First-principles data

binary-encounter-Bethe (BEB) theory on G0W0 levels//ωB97X-D3(BJ) gives gaseous ZrF4(NCMe) (name: (acetonitrile)tetrafluorozirconium) (remark: not checked against measurements) a peak electron-impact TICS of 14.6 Å² and an electron energy at the ionization cross section maximum of 102 eV.
binary-encounter-Bethe (BEB) theory on Hartree-Fock orbitals with an ωB97M-V threshold predicts that gaseous SbH2(OMe) (name: dihydrido(methoxo)antimony) (remark: this method missed its lab check) has a peak electron-impact TICS of 9.25 Å².
binary-encounter-Bethe (BEB) theory on Hartree-Fock orbitals with an ωB97M-V threshold predicts that gaseous GeF2I2 (name: difluorodiiodogermane) (remark: this method missed its lab check) has a peak electron-impact TICS of 13.3 Å².
binary-encounter-Bethe (BEB) theory on Hartree-Fock orbitals with an ωB97M-V threshold predicts that gaseous InF3(PMe3) (name: trifluoro(trimethylphosphine)indium) (remark: this method missed its lab check) has a peak electron-impact TICS of 16.7 Å².